Computed values

HSE06 on r2SCAN geometries run on amorphous ternary oxide containing gallium and zinc in a mole ratio of 1 to 2, Zn atom (neighbours O at 1.93, 2.00 and 2.01 Å; H at 1.82 Å; nearest metal Ga at 2.92 Å; 1.56 Å from the defect) at an O vacancy holding one H (charge 0; as H on metal; the missing O was bonded to 2 Ga and 1 Zn; nearest metals Zn at 1.6 Å, Ga at 2.0 Å, Ga at 2.6 Å, Ga at 3.2 Å and Zn at 3.2 Å) (remark: not checked against measurements; a learned potential made the glass; it may ionize in a larger cell; the isotropic part lacks core polarization; this form is never the stable one in HSE06) finished: isotropic part of the ⁶⁷Zn hyperfine interaction = 18.9 MHz, ⁶⁷Zn hyperfine coupling Axx (smallest-magnitude principal value) = 18.1 MHz, principal ⁶⁷Zn HFCC (middle in magnitude) = 18.4 MHz, ⁶⁷Zn HFC tensor principal value of greatest magnitude = 20.2 MHz